Computed values

compound; system; theory; remark; ground-state atoms-in-molecules (AIM) charge on O [e]; change in the atom's electron count on creating its core hole, for bands within about 1 eV of the Fermi level
TaN(001)/amorphous HfO2/TaN(001) with an excess of 4.8 O atoms nm⁻²; "O atom (bonded to 4 Hf at 2.14 to 2.33 Å; 4.2 Å into the amorphous HfO2 from the electrode's outer plane) in a stack"; r2SCAN meta-GGA; "one small model of the interface; the stack has a lower, rebuilt form"; -1.37; 0.00